DFT results

crystal	space group	case	experiment	theory	result
cubic BaZrO3	No. 221	uniaxial [001] strain of +2%	unstrained BaZrO3 (Pm-3m): density = 6.26 g/cm³ (pycnometry)	r²SCAN	crystallographic density D_x 6.105 g/cm³; mean nearest-neighbour distance 2.278 angstrom; minimum distance from O to its nearest neighbors 2.094 angstrom; maximum distance from O to its first-shell neighbors 2.145 angstrom; strain averaged over the two transverse directions -0.409 %
Ir5Ni	No. 123	-	-	PBEsol	crystallographic density D_x 20.96 g/cm³; mean nearest-neighbour distance 2.633 angstrom; lattice parameter along the a axis 2.698 angstrom; unit-cell parameter c 11.10 angstrom; average of the 12 shortest interatomic distances from the Ir site 2.682 angstrom